With HSE06+D3, we obtain for a nanosheet of scandium sesquiselenide (Sc2Se3) (P-3m1) (1 ML) an ionization energy of 7.0 eV.
Calculations on Ru_V (7-fold site) in V5S4 (I4/m) (20% Ru doping) with PBEsol+DMFT yield a largest lasting moment of a d shell in the paramagnet of 0.317 μB and a largest instantaneous moment of a d shell of 1.891 μB.
With rev-vdW-DF2, we obtain for Y substituting for Mg in akimotoite (MgSiO3) (R-3) (1 in 8) a net spin moment of the cell of 0.924 μB and a largest spin moment on one atom of 0.509 μB.
Calculations on Sr substituting for Ca in Ca2YCu4Ge4 (C2/m) (1 in 6) with PBEsol yield a density of states within about 0.4 eV of the Fermi level of 0.420 states/eV per atom.